Calculated properties

Crystal	Space group	Case	observed	Theory	Remark	Result
magnesium cadmium zinc sulfide Mg₂CdZnS₄	#8	-	-	PET-MAD-S 1.6 (machine-learned potential)	-	min. optical phonon freq. at Γ (imag. as negative) 60.48 cm⁻¹
barium strontium zirconium oxide BaSrZr₂O₆	#25	-	-	SevenNet-l3i5+D3(BJ) (machine-learned potential)	-	min. optical phonon freq. at Γ (imag. as negative) 47.57 cm⁻¹
TiAgGa intermetallic	#194	-	-	MACE-MPA-0 (machine-learned potential)	-	min. optical phonon freq. at Γ (imag. as negative) 54.61 cm⁻¹
mercury tetraborate (HgB₄O₇)	#63	-	-	PBEsol	-	min. optical phonon freq. at Γ (imag. as negative) 79.23 cm⁻¹; average high-frequency dielectric constant 3.729; n_avg (long-wavelength limit, mean over directions) 1.931
calcium yttrium oxide Ca₆Y₂O	#225	-	-	PET-OMat-S (machine-learned potential)	-	min. optical phonon freq. at Γ (imag. as negative) 70.11 cm⁻¹
Zr4SiN5	R-3m	-	-	PET-OMAD-S (machine-learned potential)	-	min. optical phonon freq. at Γ (imag. as negative) 103.2 cm⁻¹
magnesium zinc sulfide MgZnS₂	#115	+1.5% equibiaxial strain in (001), other strain components zero	-	SevenNet-l3i5 (machine-learned potential)	-	min. optical phonon freq. at Γ (imag. as negative) 104.7 cm⁻¹
Pd₃Au₃In₂ intermetallic	#47	-	-	MACE-MPA-0 (machine-learned potential)	-	min. optical phonon freq. at Γ (imag. as negative) 59.46 cm⁻¹
Ba4SrCaN2Bi2	Cmmm	-	-	SOGGA	-	min. optical phonon freq. at Γ (imag. as negative) -48.73 cm⁻¹
Ru₃CoNiAl₅ intermetallic	#99	-	-	PBEsol	-	min. optical phonon freq. at Γ (imag. as negative) 85.12 cm⁻¹
CuAg₂VS₃Se	#8	-	-	PBEsol	-	min. optical phonon freq. at Γ (imag. as negative) 48.00 cm⁻¹
PdAuSn₆ intermetallic	#148	-	-	SevenNet-0 (machine-learned potential)	-	min. optical phonon freq. at Γ (imag. as negative) 31.65 cm⁻¹
LiAg4Zn4	I4/mmm	-	-	MACE-MPA-0 (machine-learned potential)	-	min. optical phonon freq. at Γ (imag. as negative) 73.27 cm⁻¹
CH3Br	Cmc21	-	-	r2SCAN+D3(BJ)	-	min. optical phonon freq. at Γ (imag. as negative) 48.95 cm⁻¹
Co3Ag2Cu2	C2/m	-	-	EAM (force field)	-	min. optical phonon freq. at Γ (imag. as negative) 81.31 cm⁻¹
Ti2Nb3Co5	P4/mmm	-	-	PBEsol	-	min. optical phonon freq. at Γ (imag. as negative) 60.72 cm⁻¹
C6H8N2O2	P21/c	at 4.5 GPa	-	PET-OMat-S+D3(BJ) (machine-learned potential)	-	min. optical phonon freq. at Γ (imag. as negative) 83.76 cm⁻¹
MgMnIrPt	F-43m	-	-	PBEsol	not the ground state	min. optical phonon freq. at Γ (imag. as negative) 131.8 cm⁻¹
LiScPdNi intermetallic	#216	-	-	PBEsol	-	min. optical phonon freq. at Γ (imag. as negative) 129.6 cm⁻¹
tetragonal CsO2	I4/mmm	+1.2% biaxial strain in the (001) plane	-	r2SCAN	-	min. optical phonon freq. at Γ (imag. as negative) 124.5 cm⁻¹
scandium tin oxide ScSnO	#129	-	-	MACE-MPA-0 (machine-learned potential)	-	min. optical phonon freq. at Γ (imag. as negative) 39.34 cm⁻¹
CF2OS	P21/c	-	-	rVV10	-	min. optical phonon freq. at Γ (imag. as negative) 34.83 cm⁻¹
MnNi₁₂Ag₃ intermetallic	#123	-	-	PBEsol	-	min. optical phonon freq. at Γ (imag. as negative) 75.61 cm⁻¹
USb2O6	P-3m1	-	-	PBEsol	-	min. optical phonon freq. at Γ (imag. as negative) -57.64 cm⁻¹
Ca₃InNSb₂	#71	-	-	MACE-MPA-0 (machine-learned potential)	-	min. optical phonon freq. at Γ (imag. as negative) 39.23 cm⁻¹
Ba2FeNi3P8	P-4m2	-	-	SevenNet-l3i5 (machine-learned potential)	-	min. optical phonon freq. at Γ (imag. as negative) 60.12 cm⁻¹
InGa₃SbAs₃	#156	-	-	PET-OMat-S (machine-learned potential)	-	min. optical phonon freq. at Γ (imag. as negative) 31.19 cm⁻¹
silica (SiO₂)	#14	-	SiO2 (amorphous): electronic permittivity = 2.098 (extrapolated from visible refractive index, refractive index dispersion); SiO2 (quartz): refractive index = 1.544 (white light)	PBEsol	-	min. optical phonon freq. at Γ (imag. as negative) 15.27 cm⁻¹; average high-frequency dielectric constant 2.128; n_avg (long-wavelength limit, mean over directions) 1.459
C2H8N4O3	P21/c	-	-	PET-OMat-S+D3(BJ) (machine-learned potential)	-	min. optical phonon freq. at Γ (imag. as negative) 63.09 cm⁻¹
Zr₃Pd₂Ni₂Bi₂P₂	#6	-	-	PET-OMat-S (machine-learned potential)	-	min. optical phonon freq. at Γ (imag. as negative) 61.24 cm⁻¹
cesium hafnium oxide Cs₂HfO₃	#63	-	-	r2SCAN	-	min. optical phonon freq. at Γ (imag. as negative) 43.53 cm⁻¹; average high-frequency dielectric constant 3.280; n_avg (long-wavelength limit, mean over directions) 1.811
lanthanum rhodium aluminum germanide La₂RhAl₄Ge₂	#139	-	-	MACE-MPA-0 (machine-learned potential)	-	min. optical phonon freq. at Γ (imag. as negative) 71.30 cm⁻¹